## InGaZnO4 (P2/m, No. 10), oxygen–gallium divacancy (Va_{O}–Va_{Ga}), with its cations ordered, on the O site with 2 Ga + 2 Zn neighbours at a mean 1.99 Å, net spin 2 μB at charge +1 and 1 μB at charge 0
HSE results
remark: one charge is never the lowest (negative U); the carrier changes its orbital on the way; from an extrapolated curve; such barriers missed their lab check, and real ones can be far lower
classical electron capture barrier at charge +1 from the configuration coordinate diagram: 0.19 eV

## monoclinic HfO2 (P21/c, No. 14), substitutional mercury on the hafnium site (Hg_{Hf}), net spin 0 μB at charge 0 and 1 μB at charge -1
HSE results
remark: a lower electronic state was found; the carrier changes its orbital on the way; one vibration describes it poorly; from an extrapolated curve; such barriers missed their lab check, and real ones can be far lower
classical electron capture barrier at charge 0 from the configuration coordinate diagram: 0.00 eV

## beta-Si3N4, silicon on the nitrogen site (Si_{N}), on the N site with 3 Si neighbours at a mean 1.74 Å, net spin 1 μB at charge 0 and 0 μB at charge -1, in a metastable form at charge 0
r²SCAN results
remark: one charge is never the lowest (negative U); from an extrapolated curve; such barriers missed their lab check, and real ones can be far lower
classical h⁺ capture barrier (CCD curve crossing, q_initial = -1): 0.34 eV

## MgO (Fm-3m), S on O's site, net spin 0 μB at charge +2 and 1 μB at charge +1
HISS results
remark: a lower electronic state was found; one vibration describes it poorly; such barriers missed their lab check, and real ones can be far lower
classical electron capture barrier at charge +2 from the configuration coordinate diagram: 1.86 eV
activation barrier for capture of an electron at charge +2, Marcus model: 1.12 eV
classical h⁺ capture barrier (CCD curve crossing, q_initial = +1): 0.43 eV
ΔEb for h⁺ capture (Marcus), initial charge state +1: 0.29 eV